crystal & symmetry & system & theory & remark & result \\
\hline
ZrO$_2$ & P4$_2$/nmc & Fe at an interstitial site & r2SCAN with HSE06 band edges & further charges may be stable & ZPL energy for electron capture by the +3 charge state 3.10 eV; relaxation energy for electron capture in charge state +3 0.91 eV; mean phonon energy ħω for electron capture at q = +3 67 meV; HR factor S, lower limit (e⁻ capture, charge state +3) 13.6; classical ΔE$_b$ for nonradiative electron capture at charge +3 1.31 eV; peak photon energy emitted if electron capture by the +3 charge state is radiative 2.19 eV \\
Zr$_2$ON$_2$ & P1 & Zr self-interstitial & r2SCAN with HSE06 band edges & further charges may be stable & E(4+/3+) - E$_{VBM}$ 1.47 eV; E$_{CBM}$ - E(4+/3+) 1.18 eV; E(3+/2+) - E$_{VBM}$ 1.87 eV; E$_{CBM}$ - E(3+/2+) 0.78 eV; E(2+/+) - E$_{VBM}$ 2.19 eV; E$_{CBM}$ - E(2+/+) 0.46 eV \\
Ba$_3$Si$_2$B$_6$O$_{16}$ & P-1 & Si-on-B antisite defect, site 2i at 0.32 0.76 0.3 & r2SCAN with HSE06 band edges & - & no. of unpaired e⁻ (charge +1) 0.00; no. of unpaired e⁻ (charge -1) 0.00; no. of unpaired e⁻ (charge -2) 1; no. of unpaired e⁻ (charge -3) 0.00 \\
ordered Ga$_{1.5}$Al$_{0.5}$O$_3$ & R-3 & migration of the O vacancy, ion charge: -2, path: the easiest & HSE06 on a learned potential's paths & - & activation energy for migration 1.38 eV \\
ordered InAs$_{0.75}$P$_{0.25}$ & P-43m & As-on-In antisite defect & r2SCAN+rVV10 with HSE06 band edges & - & E(2+/+) - E$_{VBM}$ 0.28 eV; E$_{CBM}$ - E(2+/+) 0.37 eV; E(+/0) - E$_{VBM}$ 0.64 eV; donor ionization energy (+/0) 0.02 eV \\
Sn0.939Si0.061Se2 & P-3m1 & random alloy & r2SCAN+rVV10 & - & ΔE$_f$ -0.43 eV per atom \\
alpha′-Ga$_2$S$_3$ & Cc & Ga self-interstitial, in the growth that favours it most & r2SCAN with HSE06 band edges & further charges may be stable & formation energy (E$_F$ = E$_g$/2) 2.38 eV \\
Sr$_2$P$_2$S$_6$ & P2$_1$/c & P–S exchange defect, charge: 0 & r²SCAN & - & energy cost of swapping two nearby atoms 4.05 eV \\